| crystal | space group | functional | result |
|---|---|---|---|
| WNiRh2 | I4/mmm, tetragonal | DFT (r2SCAN) | ε_2^inter(0.5 eV) 83; ε_2^inter(0.75 eV) 51; ε_2^inter(1 eV) 42; ε_2^inter(1.25 eV) 35; ε_2^inter(1.5 eV) 31; ε_2^inter(2 eV) 34 |
| BiMnS2Cl | Pnma, orthorhombic | DFT (r2SCAN) | B/G 1.65; v_l 3.74 km s⁻¹; transverse elastic wave velocity v_t 2.16 km s⁻¹; mean sound speed 2.40 km s⁻¹; characteristic Debye temperature Θ 253 K; minimum lattice thermal conductivity 0.56 W m⁻¹ K⁻¹ |